| Formula | Case | Method | Remark | log10 of the attempt frequency for reaction from the adsorbed state in s⁻¹ at 250 °C | log10 of the forward rate constant from the adsorbed state (s⁻¹) at 250 °C |
|---|---|---|---|---|---|
| amorphous Si3N4 surface with 4.3 F atoms and 4.3 NH groups per nm² | reaction Hf(NMe2)4 → Hf(NMe2)3* + NMe2* (opening one of the surface's Si-N bonds; Hf(NMe2)4 = tetrakis(dimethylamido)hafnium), lateral cell area 1.16 nm², under 10 Pa of gas | transition-state theory on r2SCAN+rVV10 | this method missed its lab check on sticking probabilities; crowded by its periodic images; its edge-sharing tetrahedra may be unusually reactive; one patch of a glass that a learned potential made; the saddle may be that of another motion; the slab has a lower form | 12.7 | 8.6 |